Simulation summary

1. SrMg30MnO32 in P4/mmm: r2SCAN+U hole mass (in the ab plane) 26 m_e
2. Rb$_{3}$NaAg$_{2}$H$_{6}$ in P$\bar{3}$m1, #164: r2SCAN hole mass (in the ab plane) 1.1 m_e, hole mass (along c) 7.3 m_e
3. double perovskite NaLaMgWO$_{6}$ in C2/m, #12: r2SCAN hole mass (along b) 3.0 m_e, hole mass (at 11° from c) 3.6 m_e, hole mass (at 11° from the normal to the bc plane) 7.2 m_e
4. CuMn2V3(PO4)6 in P1: r2SCAN+U hole mass (normal to the bc plane) 13 m_e
5. C12H22Co5O14 in P-1: r2SCAN+rVV10 hole mass (at 19° from [110]) 24 m_e, hole mass (at 13° from [1−10]) 48 m_e
6. Sr$_{3}$AlN$_{3}$ in P2$_{1}$/c, #14: r2SCAN hole mass (normal to the bc plane) 1.9 m_e, hole mass (along b) 3.8 m_e, hole mass (along c) 5.7 m_e
7. LiNbO3-type PbZnO3 in R3c: r2SCAN hole mass (in the ab plane) 2.2 m_e, hole mass (along c) 3.1 m_e
8. Rb$_{2}$OsF$_{6}$ in P$\bar{3}$m1, #164: r2SCAN hole mass (in the ab plane) 12 m_e
9. GdFePoO$_{6}$ in P$\bar{3}$1c, #163: r2SCAN+U hole mass (in the ab plane) 2.4 m_e, hole mass (along c) 4.3 m_e
10. PrC6N9 in Cmcm: r2SCAN hole mass (along c) 6.2 m_e, hole mass (along a) 7.8 m_e
11. α-Bi$_{5}$O$_{7}$I: r2SCAN+rVV10 hole mass (along a) 1.4 m_e, hole mass (along b) 1.5 m_e, hole mass (along c) 2.6 m_e
12. Sr$_{3}$CuRhO$_{6}$ in C2/c, #15: r2SCAN hole mass (along b) 3.3 m_e, hole mass (at 21° from the normal to the bc plane) 5.8 m_e, hole mass (at 21° from c) 8.8 m_e